NaLi<sub>2</sub>PO<sub>4</sub> in #36 by DFT (r2SCAN) => net magnetic moment 0.00 μB per atom
KAs<sub>4</sub>O<sub>6</sub>Br in #191 by r2SCAN+rVV10 => calculated band gap 3.66 eV
Ac<sub>2</sub>ThO<sub>4</sub>Br<sub>2</sub> in #139 by hybrid DFT (HSE06) => calculated least direct gap 5.61 eV
lanthanum fluoride (LaF<sub>3</sub>) in #194 by DFT (r2SCAN) => density 5.92 g/cm³, cohesive energy 6.13 eV/atom [measured: LaF3 (P-3c1): density = 6 g/cm³, cohesive energy = 6.13 eV per atom (heats of formation)]
CsNiCl3-type cesium cadmium bromide by Slack's formula on r2SCAN+rVV10's elastic constants => lattice thermal conductivity at 300 K by Slack's formula 0.2 W/(m K) [measured: thermal conductivity = 0.3 W/(m K) (hexagonal, 298 K)]
CdCl2-type cobalt chloride by r2SCAN+rVV10 => largest atomic moment 2.60 μB, magnetisation 0.00 T, lead of parallel spins over the best other order -2 meV per magnetic atom [measured: ordered moment = 3.15 μB (for Co, 4.2 K)]
LuOF in P4/nmm by DFT (PBE) => volume 13.6 Å³ per atom
SrLa<sub>2</sub>Zn<sub>3</sub>Sn<sub>3</sub> in #187 by DFT (r2SCAN) => volume 27.1 Å³ per atom